compound, symmetry, functional, shear modulus (Hill average) [GPa], Young's modulus (Hill average) [GPa], highest zone-centre vibration of the computed cell [cm⁻¹], Poisson's ratio (Hill average), longitudinal speed of sound in a polycrystal [km/s], transverse speed of sound in a polycrystal [km/s]
calcium tin selenide CaSn3Se4, Pm-3m, r2SCAN meta-GGA, 29.40, 74.61, 177.3, 0.269, 4.127, 2.321